Calculated properties

HSE06 gives trigonal strontium bismuth oxide (SrBi₂O₆) in P-31m (+4.5% biaxial strain in the (10-10) plane, other dimensions held) a calculated smallest direct gap of 2.647 eV, an energy relative to the unstrained cell of 32.65 meV/atom and a mean in-plane stress, positive in tension of 6.571 GPa.
HSE06 gives tetragonal yttrium gallium aluminum nitride (Y₃GaAlN₅) in I4mm a calculated smallest direct gap of 1.047 eV and a hole mass (harmonic mean over directions) of 0.444 m_e.
DD-PBE0 gives BaSbAsO6 in P312 a calculated smallest direct gap of 6.369 eV.
vdW-DF3-opt1 gives Ba3ZrSn2O9 in P-3m1 a calculated smallest direct gap of 2.831 eV.
HSE06 predicts that monoclinic sodium selenide (Na₂Se₅) in C2/m (on the lattice of Na2Te5) has a calculated smallest direct gap of 1.346 eV.
rSCAN predicts that CaC2 in P42/mnm has a calculated smallest direct gap of 2.780 eV.
Experimentally, unstrained MgTe (β, wurtzite, P63mc) has a band gap of 3.49 eV (direct). GGA-PBEsol gives wurtzite MgTe (-1% uniaxial strain along [11-20]) a calculated smallest direct gap of 2.376 eV.
LDA predicts that monoclinic yttrium silver lead sulfide (YAgPb₂S₄) in P2/m has a calculated smallest direct gap of 1.085 eV.
When ZnS (F-43m) is measured, the band gap is 3.6 eV (sphalerite). WC predicts that zinc blende ZnS in F-43m has a calculated smallest direct gap of 1.985 eV.
HLE17 gives YBiO2I2 in P4mm a calculated smallest direct gap of 2.770 eV.
HSE06 predicts that tetragonal BaWO₄ (+3% biaxial strain in the (001) plane, other dimensions held) has a calculated smallest direct gap of 6.327 eV.
HISS predicts that orthorhombic Ra₂Zn₄AsP₃ in Amm2 has a calculated smallest direct gap of 1.281 eV.